Simulation summary

Compound, Space group, System, Method, Remark, Heat of solution at saturation [eV], Change of volume [Å³ per solute atom]
tetragonal Hf2PdSb3, P-4m2, isolated As solute atom, r2SCAN meta-GGA, it replaces Pd, -0.40, 0.4
hexagonal NNi3, P6322, isolated Cu solute atom, r2SCAN meta-GGA, it replaces Ni, 0.49, 1.5